First-principles data

* the aqueous cleavage of the Si-N bond of SiH3-NHSiH3 (a cluster model of hydrogen-rich nitride or polysilazane) by HF with H3O⁺, 3 further explicit waters, etchant at 1 mol/L, its parts already together, associative path: r²SCAN-D4/SMD//B3LYP-D4 (remark: this method missed its lab check; ωB97M-V's Si-N barriers are far below those from measured etch rates) ΔG‡ at 25 °C (maximum rise in G from the reactants or any prior minimum) 33.0 kJ mol⁻¹, per-bond log10 TST rate (rate in s⁻¹) for 1 M preassociated etchant at T = 25 °C 7.0
* B4 zinc monoxide, substitutional carbon on the oxygen site (C$_\text{O}$), charge -1, spin 1/2, about C1 symmetry, nucleus: O with 4 Zn at 1.95 to 2.03 Å, 3.24 Å from the atom with the most spin, mean of 2 alike: HSE06 p-projected spin magnetization within the atom's PAW sphere 0.017 electrons
* beta-gallium sesquioxide (C2/m, no. 12), substitutional carbon on the oxygen site (C$_\text{O}$), at the O site with 3 Ga neighbors (average distance 1.87 Å), spin moment 1 μB in the +1 charge state and 0 μB in the 0 charge state: HISS (remark: one charge is never the lowest (negative U); such values missed their lab check) energy released on relaxing charge state +1 from the equilibrium geometry of charge state 0 to its own 1.44 eV, Huang-Rhys parameter for charge state +1, from the relaxed geometry of charge state 0 34, accepting-mode phonon energy ħΩ for charge state +1, along the +1/0 configuration coordinate 38 meV, energy released on relaxing charge state 0 from the equilibrium geometry of charge state +1 to its own 1.69 eV, Huang-Rhys parameter for charge state 0, from the relaxed geometry of charge state +1 35, accepting-mode phonon energy ħΩ for charge state 0, along the +1/0 configuration coordinate 45 meV
* gas-phase dissociative attachment (e + Si(CF$_3$)Cl$_3$ → CF$_3$ + SiCl$_3$⁻): CCSD(T)//ωB97X-D3(BJ) (remark: not checked against measurements) thermochemical threshold at 0 K 0.76 eV
* t-hafnium(IV) oxide, fluorine in an interstitial position (F$_\text{i}$): DD-RSH-CAM F–Hf nearest-neighbour bond length for charge +4 2.02 Å, F–Hf nearest-neighbour bond length for charge +3 2.02 Å, F–Hf nearest-neighbour bond length for charge +1 2.10 Å, F–O nearest-neighbour bond length for charge -1 2.36 Å
* a bilayer of WSSe (Se-W-S from the bottom) on MoSSe (Se-Mo-S from the bottom) sliding from AbA BcB to AbA CaC stacking, sites lettered from the bottom, anions in capitals, strained to a common lattice: r²SCAN+rVV10 (remark: not checked against measurements) switchable 2D sheet polarization (half the size of the change in dipole per area normal to the plane) 0.471 pC/m, layer-layer binding energy in the AbA CaC registry 21.96 meV/Å^2, interlayer sliding barrier starting from the AbA CaC configuration 17.97 meV per unit cell, areal energy barrier for lateral sliding out of the AbA CaC stacking order 1.981 meV/Å^2, sliding barrier (out of AbA BcB stacking) 11.28 meV per unit cell, maximum interlayer shear stress τ$_{max}$ (from AbA CaC stacking) 508 MPa
* gaseous GeH3(SH), name: (sulfanyl)germane: CCSD(T)//ωB97X-D3(BJ) (remark: not checked against measurements; the ion is at best metastable) electron affinity (adiabatic) -0.20 eV, anion vertical electron detachment energy (VEDE) 1.39 eV
* amorphous indium gallium zinc oxide with an atomic ratio of In:Ga:Zn = 1:1:2, O atom (bonded to 1 In, 1 Ga and 2 Zn; to 1 In, 1 Ga and 1 Zn without the defect; 3.84 Å from the defect) at interstitial H (charge +1; as a hydroxyl; nearest metals Zn at 2.3 Å, Zn at 2.5 Å, Ga at 2.5 Å, In at 2.9 Å and Ga at 3.0 Å): HSE06 on r²SCAN geometries (remark: such values missed their lab check; a learned potential made the glass) ¹⁷O quadrupolar coupling constant C_Q 2.46 MHz